formula	space group	theory	bulk modulus B [GPa]
Na2CaSi4	R-3m	r2SCAN+rVV10	31
Ca4Ir6O19	I23	r²SCAN	92
Ag8Cu8Hg7NiGe8S32	C2	r²SCAN	69
Sc2Sn2O7	P21/m	r2SCAN+rVV10	66
In12V3TcO28	Imm2	r²SCAN	167
InI	Cmcm	r2SCAN+rVV10	19
Zr4O5N2	I4cm	r²SCAN	228
KLiTe	P4/nmm	r2SCAN+rVV10	22
TaOs2	I41/amd	GGA-PBEsol	335
AgCuIn2S4	I-4	r2SCAN+rVV10	70
trigonal V6C5	-	GGA-PBEsol	258
niobium tetratelluride	P4/ncc	r2SCAN+rVV10	42
SrSn3Se4	Pm	r2SCAN+rVV10	33
MgCd2Te2S	Imm2	r2SCAN+rVV10	46
In8As7N	F-43m	r2SCAN+rVV10	64
Zn2SeS	P3m1	r2SCAN+rVV10	73
Y4Mo4O11	Pbam	r2SCAN+rVV10	188
NbCuAl	Amm2	r²SCAN	170
K2Ag2SnTe4	Fmm2	r2SCAN+rVV10	26
Bi23AuTe24Se24	Cm	r2SCAN+rVV10	27
Sc2AlSi2	P4/mbm	r2SCAN+rVV10	109
Zn2TaN3	Pmc21	r2SCAN+rVV10	129
gamma-Ag5Zn8	-	GGA-PBEsol	110
GeSi29N40	Pm	r²SCAN	253
Hg4TeSe3	Pmn21	r²SCAN	44
Cd2Zn2Te3Se	C2	r2SCAN+rVV10	50
wolframite-type ScTaO4	P2/c	r²SCAN	191
PdTi15S32	R3m	r²SCAN	51
Ag16Cd7RuSi8O32	P1	r²SCAN	81
MgZnSn2O6	R3	r²SCAN	186
Ti3Cu4	I4/mmm	GGA-PBEsol	152
FeVTe3	P21/m	r2SCAN+rVV10	27